r²SCAN run on tantalum nickel boride Ta₃NiB₇ [Cmcm, No. 63] finished: average net Bader charge per Ta atom = 1.58 e, average net Bader charge per Ni atom = 0.19 e, average net Bader charge per B atom = -0.70 e
r²SCAN run on Sc₃O₃N [P2₁/m, No. 11] finished: average net Bader charge per Sc atom = 2.01 e, average net Bader charge per O atom = -1.40 e, average net Bader charge per N atom = -1.84 e
r²SCAN run on yttrium scandium ruthenium oxide YScRuO₆ [P3̄1c, No. 163] finished: average net Bader charge per Y atom = 2.32 e, average net Bader charge per Sc atom = 2.10 e, average net Bader charge per Ru atom = 2.27 e, average net Bader charge per O atom = -1.12 e
r²SCAN run on sodium gallium fluoride Na₅Ga₃F₁₄ [P2₁/c, No. 14] finished: average net Bader charge per Na atom = 0.92 e, average net Bader charge per Ga atom = 2.20 e, average net Bader charge per F atom = -0.80 e
r²SCAN run on Ba2Ag4GaSn3 [P-4m2] finished: average net Bader charge per Ba atom = 1.28 e, average net Bader charge per Ag atom = -0.52 e, average net Bader charge per Ga atom = -0.03 e, average net Bader charge per Sn atom = -0.16 e
r²SCAN run on strontium palladium tin phosphide SrPd₂SnP [P4/nmm, No. 129] finished: average net Bader charge per Sr atom = 1.41 e, average net Bader charge per Pd atom = -0.52 e, average net Bader charge per Sn atom = 0.15 e, average net Bader charge per P atom = -0.52 e
r²SCAN run on intermetallic YTiAu₄ [P4/mmm, No. 123] finished: average net Bader charge per Y atom = 1.78 e, average net Bader charge per Ti atom = 1.55 e, average net Bader charge per Au atom = -0.83 e
r²SCAN run on Ca3Zn4Ga4 [Immm] finished: average net Bader charge per Ca atom = 1.39 e, average net Bader charge per Zn atom = -0.34 e, average net Bader charge per Ga atom = -0.70 e
r²SCAN run on intermetallic BaNi₂Ga₉ [P6/mmm, No. 191] finished: average net Bader charge per Ba atom = 1.24 e, average net Bader charge per Ni atom = -0.64 e, average net Bader charge per Ga atom = 0.00 e
r2SCAN+rVV10 run on C10H9AuBrNS [P-1] finished: average net Bader charge per N atom = -1.31 e, average net Bader charge per H atom = 0.07 e, average net Bader charge per Au atom = 0.19 e, average net Bader charge per C atom = 0.06 e, average net Bader charge per S atom = 0.32 e, average net Bader charge per Br atom = -0.50 e
r²SCAN run on intermetallic Sc₂NbZn [P4/mmm, No. 123] finished: average net Bader charge per Sc atom = 1.32 e, average net Bader charge per Nb atom = -1.31 e, average net Bader charge per Zn atom = -1.33 e
r2SCAN+rVV10 run on YNaP₂Se₆ [P1̄, No. 2] finished: average net Bader charge per Na atom = 0.87 e, average net Bader charge per Y atom = 1.97 e, average net Bader charge per P atom = 0.41 e, average net Bader charge per Se atom = -0.61 e